When N2O on pristine hexagonal wurtzite ZnO(10-10) (intact molecule, surface coverage 0.75 nm^-2) is calculated with RPBE-D3//r2SCAN+rVV10, the electronic adsorption energy ΔE_ads, exothermic negative is -0.36 eV. When RuCp2 adsorbed on α-cristobalite SiO2(101) with 4.9 Si-CH3 per nm² (coverage 0.61 per nm², intact) is calculated with HSE06-D3//r2SCAN+rVV10 (remark: not checked against measurements), the electronic adsorption energy ΔE_ads, exothermic negative is -0.59 eV. We ran vdW-DF2 on Ru(EtCp)2 adsorbed on bare Cu(111) (intact molecule, surface coverage 0.67 nm^-2) (remark: the same calculation in r2SCAN+rVV10 missed its lab check) and found that its electronic adsorption energy ΔE_ads, exothermic negative is -0.63 eV. When HCl adsorbed on amorphous Al2O3 with 7.2 OH per nm² (coverage 0.90 per nm², intact) is calculated with RPA@PBEsol//r2SCAN+rVV10 (remark: not checked against measurements; one small patch, and a learned potential made the glass; the surface is metastable, as it has a lower form; at best metastable, as a reacted form is lower in r2SCAN+rVV10), the electronic adsorption energy ΔE_ads, exothermic negative is -0.33 eV. We ran r2SCAN+rVV10 on GaMe3 adsorbed on amorphous HfO2 with 6.7 OH per nm² (intact molecule, surface coverage 0.84 nm^-2) (remark: not checked against measurements; one small patch, and a learned potential made the glass) and found that its electronic adsorption energy ΔE_ads, exothermic negative is -1.17 eV. We ran RPBE//rev-vdW-DF2 on SiO on Si-terminated TaSi2(10-12) (remark: the same calculation in rev-vdW-DF2 missed its lab check) and found that its adsorbate binding energy (negative = attractive) is -2.04 eV and its formation energy relative to H2O(g), SiH4(g) and H2(g) is -0.69 eV. We ran RPBE-D3//r2SCAN+rVV10 on benzotriazole adsorbed on Si(100)-(2×1), with one OH and one H on each dimer, and every OH on the same side of the row (coverage 0.85 per nm², intact) (remark: not checked against measurements) and found that its electronic adsorption energy ΔE_ads, exothermic negative is -0.84 eV. We ran vdW-DF2 on AlHMe2 adsorbed on TiN(111), with a full layer of NH in the places of the next N (coverage 1.08 per nm², intact) (remark: not checked against measurements; an idealized termination; counts from the monomer, though the vapour can be largely dimers; at best metastable, as a reacted form is lower in r2SCAN+rVV10) and found that its electronic adsorption energy ΔE_ads, exothermic negative is -0.66 eV. When H2 on an a-Si3N4 slab with 4.3 NH2 and 4.3 NH per nm² (intact molecule, surface coverage 0.86 nm^-2) is calculated with HSE06-D3//r2SCAN+rVV10 (remark: not checked against measurements; one small patch, and a learned potential made the glass; the surface is metastable, as it has a lower form), the electronic adsorption energy ΔE_ads, exothermic negative is -0.13 eV. When ZrCl4 on rutile TiO2(110) with a chlorinated surface of 2.6 terminal and 2.6 bridging Cl per nm² (intact molecule, surface coverage 0.87 nm^-2) is calculated with HSE06-D3//r2SCAN+rVV10 (remark: not checked against measurements; depends on the slab's thickness), the electronic adsorption energy ΔE_ads, exothermic negative is -1.34 eV. We ran rev-vdW-DF2 on SiF(CH3)3 adsorbed on Mo(110) (remark: this method missed its lab check) and found that its adsorbate binding energy (negative = attractive) is -0.54 eV and its energy of formation from CH4(g), SiH4(g), HF(g) and H2(g) is -1.25 eV. When MoO2Cl2/m-ZrO2(-111) (clean surface) (intact molecule, surface coverage 0.75 nm^-2) is calculated with RPA+rSE@PBEsol//r2SCAN+rVV10 (remark: not checked against measurements; at best metastable, as a reacted form is lower in r2SCAN+rVV10), the electronic adsorption energy ΔE_ads, exothermic negative is -3.13 eV. When cyclo[CH2CH2CH2CH2CH2CH2CH2CH2] adsorbed on Rh(111) is calculated with optB88-vdW//rev-vdW-DF2 (remark: the same calculation in rev-vdW-DF2 missed its lab check), the adsorbate binding energy (negative = attractive) is -0.99 eV and the formation energy ΔEf with respect to gaseous CH4 and H2 is 4.47 eV. When CF2 on unpassivated, bare Pt(111) (intact molecule, surface coverage 0.94 nm^-2) is calculated with rev-vdW-DF2 (remark: the same calculation in r2SCAN+rVV10 missed its lab check), the electronic adsorption energy ΔE_ads, exothermic negative is -2.70 eV. When SiMe3F adsorbed on bare Ru(0001) (intact molecule, surface coverage 0.99 nm^-2) is calculated with rev-vdW-DF2 (remark: the same calculation in r2SCAN+rVV10 missed its lab check; at best metastable, as a reacted form is lower in r2SCAN+rVV10), the electronic adsorption energy ΔE_ads, exothermic negative is -0.47 eV. We ran RPBE//rev-vdW-DF2 on HCl adsorbed on Si-terminated Mo3Si(110) (remark: the same calculation in rev-vdW-DF2 missed its lab check) and found that its adsorbate binding energy (negative = attractive) is 0.12 eV. When SiBr2Cl2 on a tetragonal MoSi2(110) surface terminated by both Mo and Si atoms is calculated with RPBE//rev-vdW-DF2 (remark: the same calculation in rev-vdW-DF2 missed its lab check), the adsorbate binding energy (negative = attractive) is -0.76 eV and the energy of formation from HCl(g), SiH4(g), HBr(g) and H2(g) is -3.44 eV. We ran r2SCAN+rVV10//rev-vdW-DF2 on IrF6 on CH3-precovered Ir(111) (5.8 CH3/nm²) (A = 1.03 nm²) (remark: the same calculation in rev-vdW-DF2 missed its lab check on clean surfaces) and found that its adsorbate binding energy (negative = attractive) is -3.32 eV and its change in adsorption energy relative to the clean surface (positive = weaker binding) is -0.41 eV. When the HBr/Si0.5Ge0.5(100) adsorption system, clean p(2×2) substrate with buckled dimers (intact molecule, surface coverage 0.82 nm^-2) is calculated with HSE06-D3//r2SCAN+rVV10 (remark: the same calculation in r2SCAN+rVV10 missed its lab check; one random arrangement of the alloy; at best metastable, as a reacted form is lower in r2SCAN+rVV10), the electronic adsorption energy ΔE_ads, exothermic negative is -0.45 eV. We ran RPBE//rev-vdW-DF2 on AlBr3 on Al-terminated gamma-TiAl(110) (remark: the same calculation in rev-vdW-DF2 missed its lab check) and found that its adsorbate binding energy (negative = attractive) is -1.25 eV and its formation energy referenced to solid Al and gas-phase HBr and H2 is -4.16 eV. When trisilylamine adsorbed on bare rutile SnO2(110) (coverage 0.78 per nm², intact) is calculated with RPBE-D3//r2SCAN+rVV10 (remark: not checked against measurements; depends on the slab's thickness; at best metastable, as a reacted form is lower in r2SCAN+rVV10), the electronic adsorption energy ΔE_ads, exothermic negative is -0.94 eV. We ran ωB97M-V//r2SCAN+rVV10 on iPrOH adsorbed on amorphous InGaZnO4 with 6.9 OH per nm² (intact molecule, surface coverage 0.86 nm^-2) (remark: not checked against measurements; one small patch, and a learned potential made the glass; the surface is metastable, as it has a lower form) and found that its electronic adsorption energy ΔE_ads, exothermic negative is -1.11 eV. We ran RPBE//rev-vdW-DF2 on AlH(CH3)F adsorbed on Al/Ir-terminated IrAl(110) (remark: the same calculation in rev-vdW-DF2 missed its lab check; a bond is so stretched that an adsorbate may be little more than its pieces) and found that its adsorbate binding energy (negative = attractive) is -2.51 eV and its E_f (vs. Al(s), CH4(g), HF(g), H2(g)) is -2.71 eV. When CH3CCH adsorbate on the aluminum-terminated (001) face of θ-CuAl2 is calculated with optB88-vdW//rev-vdW-DF2 (remark: the same calculation in rev-vdW-DF2 missed its lab check), the adsorbate binding energy (negative = attractive) is -2.25 eV and the formation energy ΔEf with respect to gaseous CH4 and H2 is 2.52 eV. When CH3CHNCH3 on Ni/Si-terminated NiSi(111) is calculated with optB88-vdW//rev-vdW-DF2 (remark: the same calculation in rev-vdW-DF2 missed its lab check), the adsorbate binding energy (negative = attractive) is -2.23 eV and the formation energy relative to CH4(g), NH3(g) and H2(g) is 1.18 eV.